DFT results

ωB97M-V//ωB97X-D3(BJ) gives the gas-phase ion-pair formation e⁻ + Ir(MeCp)(C2H4) → Ir(MeCp)⁻ + C2H4⁺ + e⁻ (remark: not checked against measurements) a thermochemical threshold energy at 0 K of 12.13 eV.
ωB97M-V//ωB97X-D3(BJ) gives TaOF⁻ formation by electron attachment to gas-phase TaOF2 with loss of a neutral fluorine atom (remark: not checked against measurements) a thermochemical threshold energy at 0 K of 4.98 eV.
ωB97M-V//ωB97X-D3(BJ) gives the gas-phase dissociative electron attachment e⁻ + InMe2(OAc) → InMe(OAc)⁻ + CH3 (remark: not checked against measurements) a thermochemical threshold energy at 0 K of 1.03 eV.
r²SCAN-D4//ωB97X-D3(BJ) predicts that the gas-phase dissociative electron attachment e⁻ + H2CS → HCS⁻ + H (remark: not checked against measurements) has a thermochemical threshold energy at 0 K of 3.01 eV.